{"compound": "Pt2MgLa", "space_group": "R-3m", "method": "r²SCAN", "average Bader charge of La [e]": 1.64, "average Bader charge of Mg [e]": 1.56, "average Bader charge of Pt [e]": -1.60}
{"compound": "C5H7N3O4", "space_group": "P-1", "method": "r2SCAN + spin-orbit coupling", "spin-orbit-induced spin splitting in the valence band [meV]": 0.00, "spin-splitting coefficient αVB [eV Å]": 0.00, "spin splitting of the conduction band [meV]": 0.00, "spin-splitting coefficient α for conduction electrons [eV Å]": 0.00}